First-principles data

Within DFT-r2SCAN, InGa3AlAs5 (R3m) is found to have a formation energy per atom of -0.46 eV/atom. rhombohedral K$_2$LiP (R3m) was studied in PET-OMat-S (machine-learned potential) (remark: doubtful: it relaxed to a cell whose proportions differ from the given one's by over 8%), where its bulk modulus equals 10 GPa. rhombohedral Mg$_2$GaBiO$_6$ (R3) was studied in SevenNet-l3i5 (machine-learned potential), where its bulk modulus equals 143 GPa. Cd2Zn3STe4 (R3m) was studied in HISS, where its theoretical min. direct gap equals 1.405 eV and its hole effective mass (harmonic mean over directions) equals 0.294 m₀. rhombohedral Mo$_2$N (R$\bar{3}$m) was studied in DFT-r2SCAN, where its lowest ω$_{opt}$(Γ) (< 0 if imaginary) equals 128.1 cm^-1. tetragonal KCdCl$_2$Br (P4/mmm) was studied in PET-MAD-S 1.6 (machine-learned potential), where its VRH shear modulus G equals 14.31 GPa, its Young's modulus (Voigt–Reuss–Hill average) equals 37.47 GPa, its C$_{11}$ equals 62.94 GPa, its C$_{12}$ equals 19.90 GPa, its C$_{13}$ equals 17.70 GPa and its C$_{33}$ equals 58.69 GPa. Within DFT-HSE06, cubic InTe (Fm$\bar{3}$m) ([001], [110] shear strain component = +4.5%) (remark: without LO-TO splitting) is found to have a maximum zone-center phonon frequency (no LO-TO splitting) of 82 cm^-1. Within DFT-PBEsol, BaNiSnGe2 (I4mm) is found to have a C$_{33}$ of 121.1 GPa, a C$_{44}$ of 46.53 GPa, a directionally averaged bare plasma frequency of 4.729 eV, an in-plane Drude plasma frequency of 5.103 eV, a Drude plasma energy ħω_p along the c axis of 3.874 eV and a (ρλ)_avg over directions of 15.94 10⁻¹⁶ Ω m². Within HISS+SOC, SbSeCl (C2/m) (+3% biaxial strain in the (100) plane) is found to have a theoretical band gap of 1.54 eV. HfRh2Al (Fm-3m) was studied in DFT-PBEsol, where its formation energy per atom equals -1.02 eV/atom. rhombohedral NaTiFeBiO$_6$ (R3) was studied in HSE12s (remark: doubtful: the run may have ended in a false, metastable or unconverged electronic or spin state), where its maximum spin magnetic moment on a single atom equals 2.335 μ_B. orthorhombic NiB (Cmcm) ([100], [010] shear strain component = +2.25%) was studied in DFT-PBEsol, where its lowest ω$_{opt}$(Γ) (< 0 if imaginary) equals 207.9 cm^-1. monoclinic Ba$_2$Ca$_2$SiGeS$_8$ (Pm) was studied in r²SCAN+rVV10 (remark: doubtful: it includes the strain energy of another functional's geometry), where its formation energy per atom equals -1.81 eV/atom. monoclinic Mg$_2$Sb$_2$O$_7$ (C2/m) was studied in DFT-HSE06, where its theoretical band gap equals 4.08 eV. Within DFT-HSE06, hexagonal YbHgSn (P6$_3$mc) (under biaxial strain of -2% in the (0001) plane) is found to have a theoretical band gap of 0.00 eV. Within DFT-HSE06, Ta2GaC (R3m) is found to have a mean atomic volume of 14.1 Å³ per atom.